Calculated properties

HSE06+D3 run on Sc2CI2 in R-3m, started as C2/m finished: calculated minimum vertical band gap = 1.925 eV, total-energy difference E − E_P-3m1 = -0.07 meV/atom
HSE06+D3(BJ) run on C7H6IN3O4S2 in P1 finished: calculated minimum vertical band gap = 4.293 eV